According to DFT (r2SCAN), a (0001)-oriented surface of AlFe3Ge in R-3m, #166 (outermost layer Fe3Al, subsurface Fe3Al) has an E_vac − E_F of 4.9 eV. According to r²SCAN+rVV10 with HSE06 band edges, a carbon atom occupying a phosphorus lattice site (C_P) in BaP4Te2 in Pnma, #62 (8d site (0.07, 0.01, 0.46)) has an E(3+/1+) - E_VBM of 0.18 eV, an E_CBM - E(3+/1+) of 1.53 eV, an E(1+/0) - E_VBM of 0.27 eV, an E_CBM - E(1+/0) of 1.44 eV, an E(0/1-) - E_VBM of 0.54 eV and an E_CBM - E(0/1-) of 1.16 eV. At the r²SCAN with HSE06 band edges level, Si on As's site in SbO(AsO4) in P212121 (remark: further charges may be stable) shows an unpaired electron count at charge 0 of 1 and an unpaired electron count at charge -1 of 0.00. According to r²SCAN with HSE06 band edges, an antimony atom occupying a germanium lattice site (Sb_Ge) in stannite Cu2GeHgS4 in I-42m, #121 (at the chemical potential limit most favorable to the defect) has an E_f(q = +1, E_F = E_VBM) of 0.48 eV. According to hybrid DFT (HSE06), a (10-1)-oriented surface of Cl7Nb3Se5 in P2_1/m, #11 (outermost layer 3 Se, subsurface Cl, from the bulk band edges) has a valence band maximum below the vacuum level of 6.0 eV. At the hybrid DFT (HSE06) level, a (100)-oriented surface of AuGeP in C2, #5 (outermost layer P, subsurface Ge, from the bulk band edges) shows an electron affinity χ of 4.6 eV. At the DFT (r2SCAN) level, Cd4S6Si in Cc, #9 shows a Si–S nearest-neighbor distance of 2.11 Å and a Cd–S nearest-neighbor distance of 2.53 Å. At the r²SCAN+rVV10 level, a small hole polaron in AsInSe3 in C2/m, #12 (remark: no self-trapped carrier was found) shows a polaron binding energy of 0.00 eV. According to r²SCAN+rVV10 with HSE06 band edges, a chromium atom occupying an indium lattice site (Cr_In) in InP has an E(1+/0) - E_VBM of 0.43 eV, an E_CBM - E(1+/0) of 0.99 eV, an E(0/1-) - E_VBM of 1.06 eV and an E_CBM - E(0/1-) of 0.36 eV. In the lab, InP (F-43m) shows a defect level above the valence band of 0.56 eV (for Cr, donor, substitutional, temperature-dependent Hall effect), a defect level above the valence band of 0.61 eV (for Cr, donor, Cr4+/Cr3+, DLTS and DLOS), a defect level above the valence band of 0.96 eV (for Cr, acceptor) and a defect level below the conduction band of 0.39 eV (for Cr, acceptor, substitutional, temperature-dependent resistivity). At the hybrid DFT (HSE06) level, a vacancy–yttrium defect pair (V_Al–Y_Al) in corundum (Al2O3) (remark: Y_Al–v_Al(+1) can rearrange into a lower defect; the host may rearrange around Y_Al–v_Al(+1); Y_Al–v_Al can rearrange into a lower defect; the host may rearrange around v_Al(+1); v_Al can rearrange into a lower defect) shows a pair binding energy ((Y_Al-V_Al)^1+ from Y_Al^0 + V_Al^1+, energy cost of separating the pair) of 0.85 eV. At the r²SCAN with HSE06 band edges level, an aluminum atom occupying a tin lattice site (Al_Sn) in tetragonal O3SnSr (remark: further charges may be stable) shows a PL FWHM (300 K, electron capture, initial charge 0) of 0.63 eV. According to hybrid DFT (HSE06), a magnesium atom occupying a scandium lattice site (Mg_Sc) in AlO6ScTe in P-31c, #163 (remark: further charges may be stable) has an E(0/1-) - E_VBM of 0.79 eV and an E_CBM - E(0/1-) of 4.50 eV.